DFT results

crystal	space group	lab value	method	result
alpha-As2Te3	-	density 6 g/cm³ (300 K), cohesive energy 2.64 eV per atom (heats of formation)	r2SCAN+rVV10	density 6.04 g/cm³; energy above competing phases -7 meV/atom; cohesive energy 2.73 eV/atom
V2O5	C2/m	V2O5 (orthorhombic, Pmmn): cohesive energy 3802 kJ/mol (atomization energy at 0 K); V2O5 (rhombic, Pmmn): density 3.357 g/cm³ (291 K)	r2SCAN+rVV10	density 3.46 g/cm³; energy above competing phases 49 meV/atom; cohesive energy 5.90 eV/atom
Li2MnGeO4	Pmn21	-	r2SCAN+U	density 3.83 g/cm³; energy above competing phases -29 meV/atom
Lu3InC	Pm-3m	-	r2SCAN meta-GGA	density 10.07 g/cm³; energy above competing phases -196 meV/atom; cohesive energy 5.31 eV/atom; states at Fermi level 0.07 per eV per atom
Ga2TeF4	P21	-	r2SCAN+rVV10	density 4.95 g/cm³; energy above competing phases 56 meV/atom; cohesive energy 4.01 eV/atom
SO2	Aea2	SO2 (phase not stated): density 1.9 g/cm³	r2SCAN+U+rVV10	density 2.09 g/cm³
Tl2Te	P63/mmc	Tl2Te (C2/c): cohesive energy 2.22 eV per atom (heats of formation)	r2SCAN+rVV10	density 9.10 g/cm³; energy above competing phases 53 meV/atom; cohesive energy 2.69 eV/atom
Rh5Ge3	Pbam	density 10.7 g/cm³	r2SCAN meta-GGA	density 10.72 g/cm³; energy above competing phases 25 meV/atom; cohesive energy 5.33 eV/atom; states at Fermi level 0.61 per eV per atom